vdW-DF3-opt1 run on Mg5Rh6Cu (C2/m, monoclinic), Au on the Rh site (next to 2 Cu, 6 Mg and 6 Rh), 1-in-12 replacement finished: density of states within about 0.4 eV of the Fermi energy = 0.777 states/eV per atom
MACE-MPA-0+D3(BJ) (machine-learned potential) run on Sb4S3Te3 (P2/m, monoclinic) (remark: without LO-TO splitting) finished: maximum zone-center phonon frequency (no LO-TO splitting) = 236 1/cm
vdW-DF2 run on CaPb2O2Cl2 (C2/m) finished: E_form = -2.12 eV/atom
AM05 run on FeCoAl2 (P4/mmm, tetragonal), Hg on the Al site, 25% Hg-doped, under +2.25% (001) epitaxial strain finished: density of states within about 0.4 eV of the Fermi energy = 0.964 states/eV per atom, spin polarisation near the Fermi level = -42.17 %, cell spin magnetic moment = 2.25 μ_B, largest on-site spin moment = 1.188 μ_B